Computed values

A (100) slab of iron oxide (Fe5O8) (space group C2/m) (film thickness 9.5 Å) was studied in DFT (r2SCAN), where its surface energy equals 1.13 J m-2. A (010) slab of ordered Ba0.5Sr0.5Ge (space group Pmc2_1) (film thickness 18.8 Å) was studied in PBEsol+D3(BJ) (remark: doubtful: it includes the strain energy of another functional's geometry), where its surface energy equals 0.97 J m-2. The (10-10) surface of LiRhSe2 (space group P-3m1) (16.3 Å film) was studied in DFT (r2SCAN), where its surface energy equals 0.80 J m-2. A (11-20) slab of ordered In0.75Ga0.25P0.25Sb0.75 (space group R3m) (film thickness 11.1 Å) was studied in DFT (PBEsol), where its surface energy equals 0.45 J m-2. The (11-20) surface of Mg2Cd3S5 (space group R-3m) (7.5 Å film) was studied in DFT (LDA) (remark: doubtful: it includes the strain energy of another functional's geometry), where its surface energy equals 0.85 J m-2. Within r²SCAN+SOC, a (001) slab of TaNb11 intermetallic (space group Immm) (film thickness 9.8 Å) (remark: doubtful: it includes the strain energy of another functional's geometry) is found to have a surface energy of 2.43 J m-2. Within DFT (r2SCAN), a (001) slab of lanthanum nickel germanide (LaNiGe2) (space group Pnma) (film thickness 5.2 Å) is found to have a surface energy of 1.18 J m-2. A (10-10) slab of titanium gold arsenide (Ti6AuAs2) (space group P-62m) (film thickness 18.2 Å) was studied in HISS (remark: doubtful: it includes the strain energy of another functional's geometry), where its surface energy equals 2.18 J m-2. Within DFT (r2SCAN), the (10-10) surface of CaMgSc2Zn4 (space group R-3m) (4.1 Å film) is found to have a surface energy of 1.16 J m-2. Within DFT (r2SCAN), a (110) slab of Pb2CdSeTe2 (space group C2/m) (film thickness 8.3 Å) is found to have a surface energy of 0.20 J m-2. Within DFT (LDA), a (110) slab of NiCu2Zn3 intermetallic (space group P4/mmm) (film thickness 3.7 Å) is found to have a surface energy of 2.25 J m-2. Within hybrid DFT (HSE06), a (010) slab of Pb3SeTe2 (space group C2/c) (film thickness 6.7 Å) (remark: doubtful: it includes the strain energy of another functional's geometry) is found to have a surface energy of 0.49 J m-2. A (11-20) slab of Y2PTe (space group R-3m) (film thickness 6.1 Å) was studied in GAM (remark: doubtful: it includes the strain energy of another functional's geometry), where its surface energy equals 0.97 J m-2. Within DFT (r2SCAN), a (100) slab of MnPt5 intermetallic (space group Cmmm) (film thickness 7.7 Å) (remark: doubtful: it includes the strain energy of another functional's geometry) is found to have a surface energy of 2.11 J m-2. A (11-20) slab of Ti4SnC2Se (space group P-6m2) (film thickness 6.4 Å) was studied in DFT (LDA) (remark: doubtful: it includes the strain energy of another functional's geometry), where its surface energy equals 2.37 J m-2. Within DFT (PBEsol), the (100) surface of PdGaAl (space group I4mm) (5.0 Å film) is found to have a surface energy of 1.35 J m-2. Within hybrid DFT (HSE06), a (010) slab of Ag7Zn2Ga2 intermetallic (space group Imm2) (film thickness 11.7 Å) (remark: doubtful: it includes the strain energy of another functional's geometry) is found to have a surface energy of 0.79 J m-2. Within DFT (PBEsol), a (110) slab of Heusler GdPd2In (film thickness 7.1 Å) is found to have a surface energy of 1.07 J m-2. Within EAM (force field), a (110) slab of Pt3Au intermetallic (space group Pmmm) (film thickness 11.4 Å) is found to have a surface energy of 1.09 J m-2. A (0001) slab of Ti3In2 intermetallic (space group R-3m) (film thickness 9.8 Å) was studied in DFT (PBEsol), where its surface energy equals 1.89 J m-2. A (100) slab of ordered W0.25Mo0.75C (space group Pmn2_1) (film thickness 7.2 Å) was studied in HISS (remark: doubtful: it includes the strain energy of another functional's geometry), where its surface energy equals 4.09 J m-2. The (110) surface of La2Ti2O7 (space group C2/m) (17.3 Å film) was studied in hybrid DFT (HSE06), where its surface energy equals 0.77 J m-2. Within SevenNet-l3i5 (machine-learned potential), a (100) slab of BaPd2Ag4 intermetallic (space group I4/mmm) (film thickness 7.0 Å) is found to have a surface energy of 0.67 J m-2. A (100) slab of Fe4Pt2Pd2Ni intermetallic (space group C2/m) (film thickness 16.1 Å) was studied in DFT (r2SCAN), where its surface energy equals 2.03 J m-2.